Computed values

With HSEsol, we obtain for the (110) surface of CoPt2Ni [Pmm2] (6.5 Å film) (remark: doubtful: the cells may be in different spin or electronic states, so their differences needn't come from the stated change) a net moment of 1.02 μB/atom. Calculations on RhPt<sub>2</sub>Zn (100) [I4/mmm, tetragonal] (7.7 Å thick film) with WC yield a net moment of 0.00 μB/atom. With PBEsol, we obtain for the (100) surface of Fe3Co [P4/nmm] (7.0 Å film) a net moment of 2.45 μB/atom. Calculations on ScInMnMoO6 [R3] with OFR2 yield a net moment of 0.70 μB/atom. With r2SCAN, we obtain for Sr<sub>2</sub>LaFe<sub>3</sub>O<sub>9</sub> [P-3m1, trigonal] a net moment of 0.80 μB/atom. Calculations on tricobalt boride [Pnma, orthorhombic] with PBEsol yield a net moment of 0.85 μB/atom. Experiment gives it a saturation moment per atom of 0.833 μB (Fe3C type). Calculations on the (001) surface of Mn2VS4 [C2/m] (10.4 Å film) with vdW-DF-cx yield a net moment of 1.29 μB/atom. Calculations on the (11-20) surface of Fe3CoNi [R3m] (6.1 Å film) with r2SCAN (remark: not the ground state) yield a net moment of 2.25 μB/atom. With r2SCAN, we obtain for GdScGe (100) [I4/mmm, tetragonal] (8.4 Å thick film) a net moment of 2.71 μB/atom. With PBEsol, we obtain for CaCo<sub>2</sub>Sb<sub>2</sub> (100) [I4/mmm, tetragonal] (8.5 Å thick film) a net moment of 0.37 μB/atom. With rMS-RPBEl, we obtain for BrCs2I5U [I4mm, tetragonal] a net moment of 0.22 μB/atom. With LDA, we obtain for MnCoPt<sub>2</sub>Ni<sub>2</sub> [P2/m, monoclinic] a net moment of 1.12 μB/atom. With r2SCAN, we obtain for the (11-20) surface of Fe2Co2Ni [R3m] (3.7 Å film) a net moment of 2.16 μB/atom. Calculations on Cr<sub>2</sub>Pd<sub>2</sub>Ag<sub>3</sub>Au [Fmmm, orthorhombic] with PBEsol yield a net moment of 1.05 μB/atom. With r2SCAN, we obtain for an ultrathin sheet of Co<sub>3</sub>NiO<sub>8</sub> [R-3m, rhombohedral] (1L) a net moment of 0.25 μB/atom. Calculations on Mn4Cr3Ru [Pmmm] with AM05 (remark: doubtful) yield a net moment of 0.25 μB/atom. Calculations on Fe<sub>6</sub>PdNi<sub>5</sub> (010) [Cmmm, orthorhombic] (5.3 Å thick film) with HSE12s (remark: doubtful: the cells may be in different spin or electronic states, so their differences needn't come from the stated change) yield a net moment of 2.03 μB/atom. With PBEsol, we obtain for the (11-20) surface of Co6Pd [R-3m] (3.8 Å film) a net moment of 1.62 μB/atom. With HSE06, we obtain for Rb<sub>2</sub>RhCo<sub>2</sub>S<sub>4</sub> (110) [Fmmm, orthorhombic] (4.9 Å thick film) a net moment of 0.56 μB/atom. Calculations on a (100) film of MgMnGe (about 8 Å thick, with Zn for the outermost Mg) with PBEsol yield a net moment of 0.77 μB/atom. With HSE06, we obtain for CrCoNi<sub>2</sub>S<sub>4</sub> [P-42m, tetragonal] (remark: doubtful) a net moment of 0.38 μB/atom. Calculations on L10 CoNi [P4/mmm] with PBEsol yield a net moment of 1.18 μB/atom. In experiments on Co0.5Ni0.5 (alloy, Fm-3m), the saturation moment per atom is 1.14 μB. With vdW-DF-cx, we obtain for CoTi<sub>2</sub>Se<sub>4</sub> (110) [C2/m, monoclinic] (10.0 Å thick film) a net moment of 0.10 μB/atom. Calculations on Fe<sub>4</sub>Pd<sub>5</sub> [I4/mmm, tetragonal] with HISS (remark: doubtful: the cells may be in different spin or electronic states, so their differences needn't come from the stated change) yield a net moment of 1.61 μB/atom.